* Cd4CBr4 (I4/mmm): DFT-PBE volume per atom 23 Å3/atom
* ordered W0.5Mo0.5S0.25Te1.75 (Pm), +2% [100] uniaxial strain, lateral dimensions fixed: HSE06@PBE calculated bandgap energy 1.0 eV
* HfTiCN (R-3m), +2% strain applied along the [11-20] axis: DFT-PBE density of states within about 0.2 eV of the Fermi energy 0.318 states/eV per atom
* ordered Hf0.5Zr0.5O2 (I41/a), +1% strain applied along the [001] axis: DFT (r2SCAN) volume per atom 11 Å3/atom
* K2NaAlF6 (Fm-3m), +2% biaxial strain in the (110) plane: DFT-PBEsol density ρ 2.928 g/cm3, nearest-neighbor distance averaged over all atoms 2.071 Å, shortest K–neighbor distance in the first coordination shell 2.842 Å, distance from K to its farthest first-shell neighbor 2.937 Å, out-of-plane strain normal to (110) -1.310 % [lab value: unstrained K2NaAlF6 (elpasolite, Fm-3m): density = 2.99 g/cm³ (given as specific gravity)]
* V2Ti3CN4 (R3m), under 6 GPa pressure: DFT-PBE calculated bandgap energy 0.0 eV
* beta-H2CoO2, -1.5% biaxial (0001) strain at constant perpendicular cell length: LDA+U (remark: doubtful: the average over energy may be far from the value at the Fermi level itself, and can even change the other way) density of states within about 0.2 eV of the Fermi energy 0.863 states/eV per atom
* SnGe3Se4 (Pm), -1.5% uniaxial strain along [010]: DFT (LDA) volume per atom 22 Å3/atom